Relaxed structures from a DFT study of Zr on Ga's site next to interstitial O in Ga2O3 (C2/m)

They can include metastable forms and reference structures, such as a clean host or a free molecule. Learned potentials proposed many of the starting structures, and made any amorphous part.

A periodic cell (Ga67O103Zr, charge +2, net moment 1 μB), relaxed in HSE06:
171
Lattice="-3.3664 -4.563 -11.2802 -1.3865 -12.168 5.6401 -10.8923 6.084 -5.6401" pbc="T T T"
Ga -13.568 -1.512 -15.247
Ga -13.566 1.531 -15.248
O -13.109 -4.534 -13.482
O -13.112 -1.511 -13.477
O -13.103 1.526 -13.478
Ga -10.203 -3.044 -12.916
Ga -10.21 0.002 -12.917
O -9.215 -1.518 -12.658
O -9.215 -4.562 -12.645
Ga -13.44 -6.041 -12.328
Ga -13.44 -3.028 -12.318
Ga -13.438 0.007 -12.323
O -11.553 -6.076 -11.639
O -5.425 -4.559 -11.643
O -11.553 -3.041 -11.634
O -11.561 -0.007 -11.641
O -13.608 -7.586 -10.907
O -7.465 -6.088 -10.923
O -13.612 -4.553 -10.914
O -7.467 -3.042 -10.926
O -13.609 -1.523 -10.915
Ga -11.707 -10.613 -10.165
Ga -11.701 -7.588 -10.239
Ga -5.574 -6.083 -10.243
Ga -11.713 -4.561 -10.227
Ga -5.573 -3.045 -10.243
Ga -11.712 -1.532 -10.23
Ga -11.731 1.499 -10.235
O -9.815 1.47 -9.967
O -9.793 -7.616 -9.908
O -3.653 -6.075 -9.919
O -9.799 -4.577 -9.904
O -9.802 -1.54 -9.919
Ga -8.793 -9.13 -9.631
Ga -8.804 -6.094 -9.629
Ga -8.811 -3.056 -9.637
Ga -8.81 -0.03 -9.621
O -12.047 -12.164 -9.06
O -12.047 -9.1 -9.066
O -5.911 -7.595 -9.063
O -12.051 -6.087 -9.08
O -5.909 -4.564 -9.094
O -12.059 -3.048 -9.07
O -5.92 -1.534 -9.067
O -12.061 -0.019 -9.073
O -12.034 3.03 -9.088
O -8.327 -6.105 -7.852
O -8.342 -3.06 -7.864
O -8.335 -12.185 -7.83
O -8.336 -9.131 -7.849
O -8.351 -0.055 -7.847
Ga -5.478 -13.668 -7.306
Ga -5.418 -10.652 -7.347
Ga -11.597 -9.118 -7.292
Ga -5.436 -7.598 -7.303
Ga -11.605 -6.093 -7.31
Ga -5.409 -4.543 -7.346
Ga -11.575 -3.06 -7.304
Ga -5.449 -1.522 -7.295
Ga -11.588 -0.034 -7.305
Ga -11.642 3.002 -7.309
O -4.459 -12.168 -7.017
O -10.6 -10.64 -7.029
O -4.476 -9.122 -6.983
O -10.601 -7.605 -6.978
O -4.471 -6.076 -6.984
O -10.594 -4.586 -7.021
O -4.447 -3.03 -7.011
O -10.591 -1.544 -7.007
O -10.634 1.495 -6.983
O -10.671 4.559 -7.03
Ga -8.695 -13.708 -6.677
Ga -8.697 -10.669 -6.715
Ga -8.693 -7.613 -6.712
Ga -8.691 -4.563 -6.736
Ga -2.54 -3.034 -6.682
Ga -8.681 -1.564 -6.694
Ga -8.725 1.401 -6.649
O -6.779 -10.682 -6.059
O -6.775 -4.529 -6.064
O -6.807 -13.688 -5.995
O -12.932 -9.125 -5.997
O -12.924 -6.097 -5.997
O -6.795 -1.521 -5.998
O -6.808 1.532 -6.013
O -6.77 -7.607 -5.934
O -8.847 -12.161 -5.274
O -8.805 -9.136 -5.294
O -8.801 -6.079 -5.296
O -2.719 -4.57 -5.273
O -8.839 -3.053 -5.281
O -2.708 -1.524 -5.274
O -8.848 -0.012 -5.263
O -8.836 3.037 -5.252
Ga -6.878 -9.267 -4.772
Ga -6.879 -5.946 -4.776
Ga -6.969 -12.209 -4.586
Ga -13.097 -7.608 -4.595
Ga -6.961 -3.005 -4.588
Ga -6.946 -0.005 -4.587
Ga -6.957 3.012 -4.519
O -5.046 -15.205 -4.264
O -5.056 -12.162 -4.27
O -11.196 -4.513 -4.325
O -5.051 -3.045 -4.27
O -11.185 -1.501 -4.272
O -5.039 0 -4.278
O -11.188 1.534 -4.258
O -5.065 -9.116 -4.23
O -11.158 -7.607 -4.222
O -5.065 -6.094 -4.232
Ga -10.222 -9.186 -4.086
Ga -10.219 -6.027 -4.092
Ga -4.067 -13.682 -3.967
Ga -4.052 -10.654 -3.973
Ga -4.035 -7.605 -3.978
Ga -4.053 -4.556 -3.973
Ga -10.191 -3.012 -3.984
Ga -4.055 -1.524 -3.981
Ga -10.201 0.014 -3.973
O -7.287 -10.626 -3.465
O -7.285 -4.585 -3.469
O -7.304 -1.512 -3.427
O -7.293 1.503 -3.415
O -7.268 -7.604 -3.171
O -8.569 -7.605 -3.037
O -9.88 -9.333 -2.258
O -9.882 -5.876 -2.26
O -3.586 -13.686 -2.202
O -3.561 -10.666 -2.211
O -3.618 -7.602 -2.199
O -3.56 -4.54 -2.211
O -9.731 -2.986 -2.21
O -3.591 -1.521 -2.209
O -3.591 1.519 -2.212
Ga -6.856 -10.665 -1.677
Ga -6.861 -4.542 -1.68
Ga -6.842 -1.512 -1.653
O -5.85 -12.167 -1.385
O -5.779 -9.198 -1.361
O -5.78 -6.006 -1.358
O -5.859 -3.038 -1.384
Ga -6.553 -7.603 -1.277
O -12.028 -4.539 -1.35
Zr -10.018 -7.603 -1.195
Ga -3.865 -9.156 -1.054
Ga -3.941 -0.002 -1.053
Ga -3.932 -12.176 -1.041
Ga -3.866 -6.05 -1.048
Ga -10.119 -4.439 -1.013
Ga -3.946 -3.031 -1.044
O -2.031 -9.119 -0.369
O -2.033 -6.097 -0.364
O -8.196 -4.57 -0.375
O -2.051 -3.041 -0.35
O -8.096 -7.601 -0.311
O -4.117 -7.606 0.348
O -4.08 -10.659 0.362
O -10.224 -6.073 0.383
O -4.08 -4.551 0.363
Ga -2.214 -10.64 1.048
Ga -2.201 -7.602 1.036
Ga -2.203 -4.547 1.05
O -6.419 -9.122 1.354
O -6.415 -6.097 1.364
Ga -5.431 -10.651 1.652
Ga -5.412 -7.614 1.693
O -2.527 -12.164 2.195
O -2.558 -9.112 2.197
O -2.554 -6.079 2.183
Ga -2.134 -12.136 3.972

A periodic cell (Ga67O103Zr, charge +1), relaxed in HSE06:
171
Lattice="-3.3664 -4.563 -11.2802 -1.3865 -12.168 5.6401 -10.8923 6.084 -5.6401" pbc="T T T"
Ga -13.558 1.471 -15.332
O -13.093 -4.577 -13.497
O -13.109 -1.576 -13.489
O -13.126 1.379 -13.535
Ga -10.207 -3.044 -12.933
Ga -10.206 -0.01 -12.94
O -9.208 -4.558 -12.649
O -9.215 -1.526 -12.646
Ga -13.412 -6.098 -12.371
Ga -13.443 -3.085 -12.32
Ga -13.456 -0.106 -12.316
O -11.538 -6.084 -11.655
O -5.404 -4.557 -11.636
O -11.551 -3.048 -11.638
O -11.561 -0.006 -11.645
O -13.567 -7.604 -11.011
O -7.461 -6.081 -10.916
O -13.6 -4.57 -10.915
O -7.465 -3.038 -10.905
O -13.608 -1.533 -10.913
Ga -11.676 -10.668 -10.257
Ga -11.681 -7.611 -10.248
Ga -5.579 -6.1 -10.24
Ga -11.707 -4.569 -10.24
Ga -5.594 -3.049 -10.232
Ga -11.706 -1.535 -10.227
Ga -11.67 1.494 -10.199
O -9.775 -7.597 -9.928
O -3.67 -6.115 -9.928
O -9.796 -4.564 -9.907
O -9.795 -1.522 -9.906
O -9.775 1.508 -9.892
Ga -8.81 -9.129 -9.626
Ga -8.8 -6.078 -9.616
Ga -8.815 -3.045 -9.613
Ga -8.792 -0.013 -9.611
O -12.05 -12.167 -9.075
O -11.907 -9.162 -9.098
O -5.918 -7.614 -9.073
O -12.045 -6.089 -9.095
O -5.93 -4.58 -9.091
O -12.057 -3.049 -9.076
O -5.897 -1.505 -9.086
O -12.044 -0.011 -9.07
O -12.037 3.038 -9.075
O -13.834 -8.091 -8.283
O -8.332 -12.179 -7.841
O -8.37 -9.123 -7.847
O -8.338 -6.076 -7.843
O -8.346 -3.044 -7.842
O -8.335 -0.007 -7.836
Ga -5.447 -10.663 -7.299
Ga -11.507 -9.133 -7.306
Ga -5.456 -7.629 -7.301
Ga -11.617 -6.086 -7.313
Ga -5.54 -4.616 -7.314
Ga -11.601 -3.044 -7.302
Ga -5.52 -1.479 -7.305
Ga -11.592 -0.002 -7.292
Ga -11.59 3.046 -7.291
O -4.448 -12.181 -7.029
O -10.582 -10.676 -6.995
O -4.463 -9.143 -7.006
O -10.597 -7.581 -7.004
O -4.479 -6.095 -7.013
O -10.623 -4.57 -7.011
O -4.586 -3.061 -7.029
O -10.609 -1.526 -7.013
O -10.604 1.521 -7.014
O -10.601 4.571 -7.017
Ga -8.689 -13.685 -6.673
Ga -8.673 -10.651 -6.693
Ga -8.681 -7.598 -6.688
Ga -8.711 -4.564 -6.685
Zr -2.556 -3.062 -6.746
Ga -8.702 -1.524 -6.682
Ga -8.695 1.52 -6.684
O -6.78 -13.696 -5.996
O -6.799 -10.645 -6.01
O -12.854 -9.157 -5.975
O -6.798 -7.61 -6.005
O -12.984 -6.1 -6.025
O -6.824 -4.575 -5.991
O -6.819 -1.515 -5.987
O -6.817 1.539 -5.991
O -8.842 -12.176 -5.274
O -8.85 -9.125 -5.28
O -8.854 -6.085 -5.281
O -2.714 -4.587 -5.254
O -8.857 -3.043 -5.29
O -8.859 0.003 -5.276
O -8.858 3.05 -5.275
O -2.71 -1.486 -5.219
Ga -6.966 -12.151 -4.605
Ga -6.96 -9.117 -4.598
Ga -6.969 -6.081 -4.593
Ga -6.967 -3.038 -4.592
Ga -6.975 0.005 -4.586
Ga -6.972 3.042 -4.585
Ga -13.076 -7.584 -4.543
O -5.042 -12.139 -4.342
O -5.046 -9.12 -4.266
O -11.177 -7.607 -4.268
O -5.051 -6.079 -4.278
O -11.186 -4.567 -4.279
O -5.035 -3.036 -4.289
O -11.191 -1.523 -4.28
O -11.194 1.508 -4.273
O -5.057 -15.243 -4.23
Ga -4.111 -13.697 -4.249
O -5.057 0.007 -4.244
Ga -4.048 -10.633 -3.971
Ga -10.184 -9.13 -3.98
Ga -4.067 -7.597 -3.982
Ga -10.192 -6.086 -3.992
Ga -4.075 -4.566 -3.957
Ga -10.201 -3.041 -4.008
Ga -10.202 -0.006 -3.987
Ga -10.201 3.018 -3.983
Ga -4.08 -1.509 -3.935
O -7.293 -10.637 -3.438
O -7.302 -7.598 -3.438
O -7.291 -4.556 -3.441
O -7.292 -1.52 -3.434
O -7.303 1.522 -3.427
O -9.709 -3.049 -2.252
O -4.114 -13.412 -2.201
O -3.634 -10.593 -2.18
O -9.733 -9.129 -2.204
O -3.587 -7.568 -2.215
O -9.73 -6.093 -2.222
O -3.584 -4.548 -2.201
O -3.58 -1.512 -2.185
O -3.588 1.525 -2.18
Ga -6.875 -10.602 -1.656
Ga -6.841 -7.581 -1.665
Ga -6.823 -4.549 -1.671
Ga -6.826 -1.515 -1.662
O -5.859 -9.1 -1.362
O -5.839 -6.07 -1.386
O -5.833 -3.033 -1.388
O -5.919 -12.127 -1.3
O -11.979 -4.549 -1.348
Ga -3.942 -9.051 -1.053
Ga -10.07 -7.609 -1.056
Ga -10.036 -4.566 -1.099
Ga -3.933 -6.059 -1.042
Ga -3.93 -3.035 -1.034
Ga -3.934 0.004 -1.027
Ga -4.014 -11.975 -0.894
O -2.052 -9.128 -0.363
O -8.184 -7.598 -0.368
O -2.045 -6.081 -0.361
O -8.168 -4.564 -0.385
O -2.043 -3.042 -0.361
O -10.22 -6.075 0.345
O -4.114 -10.594 0.428
O -4.092 -7.598 0.357
O -4.094 -4.559 0.361
Ga -2.205 -7.592 1.043
Ga -2.194 -10.619 1.063
Ga -2.211 -4.567 1.052
O -6.399 -6.1 1.347
O -6.443 -9.117 1.381
Ga -5.483 -10.634 1.71
Ga -5.427 -7.614 1.666
O -2.523 -12.143 2.214
O -2.546 -9.113 2.201
O -2.552 -6.087 2.209
Ga -2.079 -12.154 3.994
Ga -2.093 -9.125 3.965

A periodic cell (Ga67O103Zr, charge -1), relaxed in HSE06:
171
Lattice="-3.3664 -4.563 -11.2802 -1.3865 -12.168 5.6401 -10.8923 6.084 -5.6401" pbc="T T T"
Ga -13.537 1.506 -15.27
O -13.111 -4.536 -13.508
O -13.124 -1.51 -13.495
O -13.118 1.537 -13.485
Ga -10.164 -3.023 -12.963
Ga -10.183 0.038 -12.956
O -9.207 -4.561 -12.667
O -9.197 -1.5 -12.653
Ga -13.441 -6.045 -12.347
Ga -13.464 -3.023 -12.343
Ga -13.456 0.012 -12.333
O -11.573 -6.041 -11.688
O -11.531 -2.989 -11.689
O -11.549 0.01 -11.662
O -5.413 -4.569 -11.635
O -13.605 -4.511 -10.954
O -13.71 -7.599 -10.881
O -7.452 -6.082 -10.916
O -7.43 -3.005 -10.915
O -13.607 -1.502 -10.934
Ga -11.618 -4.392 -10.336
Ga -11.696 -1.445 -10.251
Ga -5.571 -6.086 -10.233
Ga -5.568 -3.047 -10.231
Ga -11.72 1.557 -10.234
Zr -11.817 -7.602 -9.964
O -9.689 -4.496 -9.983
O -3.661 -6.086 -9.904
O -9.774 -1.486 -9.917
O -9.805 1.536 -9.883
O -9.715 -7.605 -9.846
Ga -8.772 -9.171 -9.603
Ga -8.771 -6.039 -9.597
Ga -8.757 -2.985 -9.606
Ga -8.799 0.033 -9.616
O -12.024 -12.261 -9.091
O -11.827 -9.48 -9.13
O -5.918 -7.611 -9.082
O -11.832 -5.724 -9.135
O -5.936 -4.569 -9.078
O -12.015 -2.94 -9.103
O -5.849 -1.516 -9.061
O -12.052 0.038 -9.08
O -12.087 3.046 -9.043
O -12.612 -7.603 -8.098
O -8.339 -12.171 -7.832
O -8.295 -9.151 -7.84
O -8.297 -6.056 -7.834
O -8.347 -3.036 -7.826
O -8.341 0.006 -7.842
Ga -5.473 -10.65 -7.311
Ga -11.657 -9.041 -7.294
Ga -5.464 -7.61 -7.309
Ga -11.658 -6.167 -7.297
Ga -5.512 -4.591 -7.297
Ga -11.568 -3.075 -7.327
Ga -5.384 -1.517 -7.279
Ga -11.583 -0.015 -7.31
Ga -11.6 3.03 -7.289
O -4.459 -12.157 -7.032
O -10.617 -10.608 -6.963
O -4.482 -9.128 -7.028
O -4.484 -6.09 -7.021
O -10.622 -4.601 -6.968
O -10.595 -1.531 -7.015
O -10.606 1.511 -7.004
O -10.618 4.551 -6.998
O -10.483 -7.605 -6.883
O -4.543 -3.105 -6.914
Ga -8.669 -13.685 -6.68
Ga -8.712 -10.636 -6.675
Ga -8.649 -7.605 -6.691
Ga -8.727 -4.571 -6.665
Ga -8.681 -1.518 -6.682
Ga -8.698 1.522 -6.69
Ga -2.607 -3.054 -6.647
O -6.773 -13.682 -6.006
O -6.798 -10.648 -6.003
O -6.795 -7.606 -6.002
O -6.826 -4.569 -5.981
O -6.789 -1.518 -6
O -6.816 1.532 -5.995
O -12.989 -9.156 -5.935
O -12.982 -6.053 -5.931
O -8.837 -12.165 -5.264
O -2.741 -4.582 -5.271
O -8.858 -3.035 -5.266
O -8.852 -0.004 -5.284
O -8.858 3.032 -5.283
O -8.825 -9.148 -5.248
O -8.836 -6.067 -5.245
O -2.738 -1.523 -5.224
Ga -6.96 -12.152 -4.594
Ga -6.955 -9.129 -4.594
Ga -13.135 -7.6 -4.567
Ga -6.974 -6.072 -4.581
Ga -6.965 -3.046 -4.602
Ga -6.958 -0.029 -4.602
Ga -6.954 2.979 -4.592
O -5.057 -15.254 -4.298
O -5.056 -12.119 -4.302
O -5.039 -9.116 -4.273
O -5.057 -6.083 -4.271
O -11.177 -1.524 -4.273
O -11.188 1.521 -4.279
O -11.217 -7.608 -4.233
O -11.19 -4.561 -4.239
O -5.066 -3.046 -4.217
O -5.058 -0.013 -4.222
Ga -4.03 -10.628 -3.995
Ga -10.196 -9.113 -3.994
Ga -4.053 -7.594 -3.994
Ga -10.211 -6.093 -4
Ga -4.072 -4.565 -3.971
Ga -10.195 -3.046 -3.969
Ga -10.198 0.002 -3.997
Ga -10.199 3.041 -3.99
Ga -4.181 -13.686 -3.949
Ga -4.072 -1.533 -3.941
O -7.3 -10.638 -3.427
O -7.291 -7.605 -3.441
O -7.305 -4.551 -3.426
O -7.313 -1.532 -3.436
O -7.303 1.485 -3.437
O -3.602 -10.663 -2.21
O -9.744 -9.131 -2.21
O -3.598 -7.601 -2.219
O -9.747 -6.11 -2.225
O -3.601 -4.561 -2.2
O -9.762 -3.039 -2.184
O -3.597 -1.529 -2.178
O -3.594 1.516 -2.195
O -4.114 -13.689 -2.135
Ga -6.864 -10.612 -1.654
Ga -6.804 -7.595 -1.684
Ga -6.846 -4.549 -1.659
Ga -6.848 -1.515 -1.666
O -5.836 -9.115 -1.378
O -5.839 -6.068 -1.397
O -11.983 -4.572 -1.372
O -5.917 -12.105 -1.265
O -5.86 -3.033 -1.337
Ga -3.916 -9.131 -1.058
Ga -10.095 -7.62 -1.061
Ga -3.928 -6.086 -1.05
Ga -10.071 -4.6 -1.069
Ga -3.98 -12.155 -1.007
Ga -3.941 -3.047 -1.031
Ga -3.932 -0.004 -1.035
O -2.029 -9.131 -0.386
O -8.166 -7.648 -0.402
O -2.034 -6.09 -0.376
O -8.207 -4.597 -0.403
O -2.044 -3.05 -0.352
O -4.064 -7.631 0.344
O -10.238 -6.128 0.335
O -4.109 -10.632 0.37
O -4.084 -4.572 0.355
Ga -2.208 -10.659 1.048
Ga -2.187 -7.619 1.022
Ga -8.254 -6.25 0.95
Ga -2.204 -4.568 1.039
O -6.322 -6.152 1.294
O -6.414 -9.154 1.369
Ga -5.437 -10.672 1.67
Ga -5.381 -7.661 1.664
O -2.573 -12.162 2.239
O -2.538 -9.127 2.2
O -2.542 -6.096 2.187
Ga -2.088 -12.173 3.995
Ga -2.066 -9.127 3.975

A periodic cell (Ga67O103Zr, charge +2, net moment 1 μB), relaxed in DD-r2SCAN (26.5% exact exchange):
171
Lattice="-3.3153 -4.5262 -11.2031 -1.3831 -12.0698 5.6015 -10.7797 6.0349 -5.6015" pbc="T T T"
Ga -13.412 -1.5 -15.142
Ga -13.409 1.521 -15.142
O -12.955 -4.497 -13.389
O -12.957 -1.5 -13.386
O -12.948 1.514 -13.386
Ga -10.091 -3.018 -12.828
Ga -10.097 0.004 -12.832
O -9.106 -4.524 -12.56
O -9.106 -1.504 -12.574
Ga -13.292 -5.991 -12.24
Ga -13.292 -3.003 -12.233
Ga -13.29 0.006 -12.239
O -11.423 -6.027 -11.554
O -5.355 -4.52 -11.555
O -11.423 -3.016 -11.55
O -11.431 -0.007 -11.559
O -7.383 -3.015 -10.852
O -13.465 -7.523 -10.834
O -7.381 -6.037 -10.849
O -13.467 -4.515 -10.842
O -13.464 -1.511 -10.845
Ga -11.576 -7.526 -10.168
Ga -5.508 -6.033 -10.17
Ga -11.587 -4.524 -10.157
Ga -5.508 -3.019 -10.17
Ga -11.586 -1.52 -10.161
Ga -11.607 1.486 -10.167
Ga -11.58 -10.526 -10.099
O -9.712 1.454 -9.897
O -9.687 -7.554 -9.834
O -3.605 -6.025 -9.848
O -9.693 -4.54 -9.831
O -9.696 -1.528 -9.847
Ga -8.69 -9.056 -9.562
Ga -8.702 -6.044 -9.559
Ga -8.708 -3.031 -9.567
Ga -8.707 -0.031 -9.553
O -11.925 -12.065 -9.001
O -11.926 -9.026 -9.003
O -5.849 -7.533 -8.999
O -11.931 -6.037 -9.016
O -5.848 -4.526 -9.028
O -11.939 -3.023 -9.006
O -5.858 -1.52 -9.003
O -11.943 -0.02 -9.01
O -11.916 3.004 -9.027
O -8.235 -12.086 -7.774
O -8.236 -9.056 -7.792
O -8.228 -6.054 -7.795
O -8.243 -3.035 -7.808
O -8.253 -0.055 -7.792
Ga -5.422 -13.556 -7.255
Ga -5.362 -10.566 -7.295
Ga -5.38 -7.536 -7.251
Ga -11.49 -6.044 -7.26
Ga -5.353 -4.506 -7.292
Ga -11.458 -3.037 -7.253
Ga -11.473 -0.035 -7.255
Ga -11.535 2.974 -7.259
Ga -11.481 -9.044 -7.243
Ga -5.392 -1.51 -7.243
O -4.404 -12.069 -6.97
O -10.486 -10.552 -6.982
O -10.481 -4.55 -6.972
O -4.392 -3.005 -6.965
O -10.479 -1.531 -6.96
O -10.574 4.522 -6.983
O -4.421 -9.048 -6.939
O -10.488 -7.543 -6.929
O -4.415 -6.027 -6.939
O -10.523 1.484 -6.938
Ga -8.602 -10.582 -6.665
Ga -8.596 -7.551 -6.662
Ga -8.595 -4.525 -6.685
Ga -8.601 -13.596 -6.629
Ga -2.504 -3.009 -6.635
Ga -8.587 -1.551 -6.644
Ga -8.632 1.391 -6.603
O -6.703 -10.595 -6.01
O -12.796 -9.05 -5.951
O -6.699 -4.492 -6.013
O -6.719 -1.509 -5.951
O -6.732 1.518 -5.966
O -6.731 -13.576 -5.948
O -6.695 -7.545 -5.891
O -12.79 -6.048 -5.949
O -8.716 -9.06 -5.256
O -8.711 -6.031 -5.258
O -8.759 -12.061 -5.239
O -2.688 -4.532 -5.241
O -8.75 -3.03 -5.246
O -2.678 -1.511 -5.24
O -8.76 -0.014 -5.229
O -8.748 3.007 -5.221
Ga -6.807 -9.186 -4.731
Ga -6.807 -5.903 -4.734
Ga -6.897 -12.108 -4.555
Ga -12.968 -7.546 -4.563
Ga -6.889 -2.983 -4.556
Ga -6.876 -0.006 -4.554
Ga -6.884 2.988 -4.491
O -11.09 -4.471 -4.293
O -4.995 -15.08 -4.231
O -5.003 -12.062 -4.236
O -5.007 -9.041 -4.198
O -11.048 -7.545 -4.182
O -5.007 -6.044 -4.2
O -4.998 -3.02 -4.236
O -11.077 -1.488 -4.238
O -4.988 0.001 -4.244
O -11.079 1.521 -4.225
Ga -10.121 -9.117 -4.06
Ga -10.118 -5.973 -4.066
Ga -10.084 -2.985 -3.954
Ga -4.006 -1.511 -3.951
Ga -4.018 -13.57 -3.938
Ga -4.001 -10.567 -3.943
Ga -3.982 -7.543 -3.949
Ga -4.002 -4.518 -3.943
Ga -10.094 0.014 -3.944
O -7.22 -10.538 -3.438
O -7.218 -4.548 -3.442
O -7.238 -1.501 -3.402
O -7.227 1.491 -3.392
O -7.169 -7.54 -3.166
O -8.466 -7.542 -3.029
O -9.771 -5.818 -2.252
O -3.541 -13.576 -2.186
O -3.514 -10.581 -2.194
O -9.769 -9.267 -2.25
O -3.575 -7.539 -2.182
O -3.512 -4.501 -2.194
O -9.629 -2.959 -2.193
O -3.545 -1.507 -2.191
O -3.545 1.507 -2.195
Ga -6.794 -10.581 -1.664
Ga -6.8 -4.502 -1.666
Ga -6.782 -1.497 -1.64
O -5.791 -12.07 -1.376
O -5.721 -9.128 -1.354
O -5.722 -5.951 -1.351
O -5.8 -3.011 -1.374
Ga -6.483 -7.54 -1.274
O -11.913 -4.502 -1.344
Zr -9.928 -7.541 -1.192
Ga -3.893 -12.078 -1.032
Ga -3.826 -9.082 -1.046
Ga -3.827 -5.999 -1.039
Ga -10.023 -4.402 -1.005
Ga -3.908 -3.005 -1.033
Ga -3.903 -0.001 -1.042
O -2.01 -9.044 -0.362
O -2.012 -6.046 -0.356
O -8.117 -4.532 -0.366
O -8.013 -7.539 -0.311
O -2.033 -3.016 -0.34
O -4.085 -7.544 0.341
O -4.047 -10.573 0.356
O -10.132 -6.017 0.377
O -4.047 -4.513 0.359
Ga -2.2 -10.552 1.041
Ga -2.186 -7.54 1.029
Ga -2.187 -4.51 1.045
O -6.363 -9.048 1.349
O -6.359 -6.048 1.359
Ga -5.379 -10.565 1.644
Ga -5.358 -7.552 1.685
O -2.519 -12.064 2.18
O -2.55 -9.036 2.183
O -2.545 -6.03 2.171
Ga -2.135 -12.034 3.945

A periodic cell (Ga67O103Zr, charge +1), relaxed in DD-r2SCAN (26.5% exact exchange):
171
Lattice="-3.3153 -4.5262 -11.2031 -1.3831 -12.0698 5.6015 -10.7797 6.0349 -5.6015" pbc="T T T"
Ga -13.399 1.457 -15.229
O -12.938 -4.541 -13.404
O -12.955 -1.565 -13.397
O -12.965 1.358 -13.447
Ga -10.092 -0.012 -12.852
Ga -10.093 -3.02 -12.845
O -9.096 -4.522 -12.565
O -9.104 -1.515 -12.562
Ga -13.263 -6.049 -12.283
Ga -13.293 -3.061 -12.235
Ga -13.306 -0.108 -12.23
O -11.406 -6.035 -11.571
O -5.329 -4.52 -11.552
O -11.419 -3.024 -11.554
O -11.428 -0.009 -11.56
O -13.423 -7.543 -10.932
O -7.374 -6.032 -10.846
O -13.456 -4.534 -10.844
O -7.378 -3.014 -10.834
O -13.463 -1.524 -10.841
Ga -11.547 -10.584 -10.187
Ga -11.556 -7.552 -10.176
Ga -5.51 -6.052 -10.172
Ga -11.579 -4.533 -10.171
Ga -5.523 -3.024 -10.162
Ga -11.579 -1.524 -10.157
Ga -11.544 1.48 -10.129
O -9.667 -7.535 -9.859
O -3.621 -6.067 -9.859
O -9.687 -4.527 -9.837
O -9.687 -1.511 -9.834
O -9.668 1.495 -9.819
Ga -8.706 -9.055 -9.561
Ga -8.694 -6.029 -9.549
Ga -8.709 -3.021 -9.545
Ga -8.686 -0.014 -9.544
O -11.927 -12.07 -9.013
O -11.774 -9.093 -9.035
O -5.855 -7.553 -9.01
O -11.923 -6.038 -9.032
O -5.868 -4.544 -9.03
O -11.936 -3.026 -9.013
O -5.833 -1.492 -9.026
O -11.923 -0.013 -9.006
O -11.919 3.013 -9.013
O -13.665 -8.021 -8.222
O -8.23 -12.082 -7.787
O -8.272 -9.05 -7.794
O -8.237 -6.026 -7.789
O -8.244 -3.02 -7.787
O -8.234 -0.008 -7.782
Ga -11.387 -9.06 -7.254
Ga -5.396 -7.568 -7.251
Ga -11.501 -6.037 -7.263
Ga -5.487 -4.582 -7.266
Ga -11.485 -3.02 -7.253
Ga -5.467 -1.464 -7.256
Ga -5.388 -10.578 -7.249
Ga -11.476 -0.002 -7.241
Ga -11.473 3.02 -7.243
O -4.392 -12.084 -6.984
O -4.406 -9.07 -6.96
O -10.483 -7.519 -6.958
O -4.424 -6.045 -6.968
O -10.509 -4.533 -6.965
O -4.542 -3.035 -6.984
O -10.495 -1.514 -6.967
O -10.49 1.508 -6.969
O -10.487 4.533 -6.972
O -10.467 -10.593 -6.947
Zr -2.523 -3.039 -6.706
Ga -8.593 -13.576 -6.625
Ga -8.578 -10.566 -6.647
Ga -8.586 -7.537 -6.642
Ga -8.617 -4.527 -6.636
Ga -8.609 -1.512 -6.633
Ga -8.601 1.507 -6.636
O -6.702 -13.587 -5.95
O -6.723 -10.557 -5.966
O -6.721 -7.548 -5.96
O -12.852 -6.052 -5.983
O -12.716 -9.085 -5.926
O -6.749 -4.538 -5.944
O -6.745 -1.502 -5.94
O -6.741 1.526 -5.945
O -8.768 -3.019 -5.255
O -8.752 -12.079 -5.242
O -8.761 -9.051 -5.248
O -8.765 -6.036 -5.248
O -2.682 -4.558 -5.221
O -2.68 -1.468 -5.19
O -8.771 0.003 -5.243
O -8.769 3.026 -5.243
Ga -6.896 -12.051 -4.575
Ga -6.889 -9.042 -4.568
Ga -6.898 -6.032 -4.561
Ga -6.895 -3.014 -4.561
Ga -6.903 0.005 -4.554
Ga -6.9 3.017 -4.555
Ga -12.946 -7.524 -4.515
O -4.993 -12.034 -4.315
O -4.981 -3.013 -4.257
O -5.001 -15.118 -4.19
Ga -4.066 -13.578 -4.212
O -4.994 -9.045 -4.234
O -11.066 -7.546 -4.234
O -4.999 -6.031 -4.246
O -11.076 -4.532 -4.247
O -11.08 -1.511 -4.247
O -5.004 0.008 -4.213
O -11.083 1.495 -4.24
Ga -10.076 -9.057 -3.952
Ga -4.016 -7.536 -3.953
Ga -10.084 -6.037 -3.963
Ga -10.094 -3.018 -3.977
Ga -10.095 -0.007 -3.957
Ga -10.093 2.993 -3.955
Ga -3.999 -10.545 -3.944
Ga -4.025 -4.531 -3.928
Ga -4.031 -1.497 -3.908
O -7.23 -10.549 -3.415
O -7.236 -7.537 -3.414
O -7.225 -4.519 -3.416
O -7.225 -1.509 -3.409
O -7.237 1.509 -3.402
O -4.059 -13.294 -2.203
O -3.59 -10.507 -2.166
O -9.629 -9.057 -2.189
O -3.541 -7.507 -2.199
O -9.627 -6.044 -2.206
O -3.537 -4.512 -2.186
O -9.608 -3.026 -2.233
O -3.533 -1.5 -2.172
O -3.54 1.512 -2.166
Ga -6.779 -7.52 -1.654
Ga -6.76 -4.513 -1.659
Ga -6.816 -10.514 -1.646
Ga -6.764 -1.503 -1.65
O -5.799 -9.027 -1.355
O -5.779 -6.022 -1.38
O -5.772 -3.009 -1.382
O -5.862 -12.028 -1.296
O -11.862 -4.514 -1.34
Ga -9.939 -4.53 -1.087
Ga -3.902 -8.98 -1.044
Ga -9.971 -7.549 -1.048
Ga -3.892 -6.011 -1.033
Ga -3.889 -3.011 -1.027
Ga -3.892 0.003 -1.019
Ga -3.978 -11.879 -0.891
O -2.03 -9.055 -0.357
O -8.104 -7.539 -0.362
O -2.022 -6.033 -0.353
O -8.087 -4.528 -0.379
O -2.02 -3.019 -0.355
O -10.125 -6.025 0.339
O -4.079 -10.507 0.42
O -4.056 -7.537 0.352
O -4.058 -4.522 0.355
Ga -2.188 -7.531 1.036
Ga -2.194 -4.531 1.045
Ga -2.178 -10.534 1.053
O -6.34 -6.054 1.339
O -6.387 -9.043 1.375
Ga -5.429 -10.548 1.699
Ga -5.371 -7.554 1.656
O -2.511 -12.046 2.198
O -2.534 -9.04 2.186
O -2.54 -6.038 2.195
Ga -2.085 -9.052 3.937
Ga -2.071 -12.057 3.965
